{"compound": "trigonal ordered CdS0.875Se0.125", "space_group": "P3m1", "method": "PBE", "theoretical density [g/cm^3]": 4.742, "mean nearest-neighbour distance [Å]": 2.568, "cell length a [Å]": 4.207, "unit cell dimension c [Å]": 27.48, "mean Cd-site bond distance (CN = 4) [Å]": 2.577}
{"compound": "Hf2ZrCP", "space_group": "R3m", "method": "r2SCAN", "theoretical density [g/cm^3]": 9.476, "mean nearest-neighbour distance [Å]": 2.399, "cell length a [Å]": 3.429, "unit cell dimension c [Å]": 25.35, "mean P-site bond distance (CN = 6) [Å]": 2.554}
{"compound": "InGaN2", "space_group": "P-4m2", "method": "PBEsol", "theoretical density [g/cm^3]": 6.628, "mean nearest-neighbour distance [Å]": 2.014, "cell length a [Å]": 3.337, "unit cell dimension c [Å]": 4.783, "mean N-site bond distance (CN = 4) [Å]": 2.056}
{"compound": "VW", "space_group": "Pm-3m", "method": "PBE", "theoretical density [g/cm^3]": 13.35, "mean nearest-neighbour distance [Å]": 2.667, "cell length a [Å]": 3.080, "shortest W nearest-neighbor distance [Å]": 2.667}